Simulation summary

NiCrO3 in R3c / r²SCAN+rVV10 / net magnetization: 0.8 μB per atom